{"compound": "Si₂Ge-back-bonded Ge dangling bond near the interface of SiO2 with strain-free Si0.5Ge0.5(001)", "system": "0.9 Å into the Si0.5Ge0.5 from interface 1, total charge 0, reaction: Ge-H → bare Ge + H in a nearby bond", "method": "r2SCAN + transition-state theory with a kT/h prefactor", "remark": "one path at one site in one model; the products have a lower arrangement; the same calculation in HSE06 missed its lab check", "log10(k_rev/s⁻¹) with zero-point energy correction at 125 °C": 9.6, "log10(k_rev/s⁻¹) with zero-point energy correction at 400 °C": 11.2}
{"compound": "silicon dangling bond back-bonded to three silicon atoms near the interface of SiO2 with Si(001) (model #3)", "system": "0.8 Å into the Si from interface 2, total charge 0, reaction: Si• + H2O → Si-OH + H", "method": "HSE06 + transition-state theory with a kT/h prefactor", "remark": "one path at one site in one model; the bonds that change differ from those named; the released atom ends up bonded, not free; the products have a lower arrangement; not checked against measurements", "log10(k_rev/s⁻¹) with zero-point energy correction at 125 °C": 2.3, "log10(k_rev/s⁻¹) with zero-point energy correction at 400 °C": 6.8}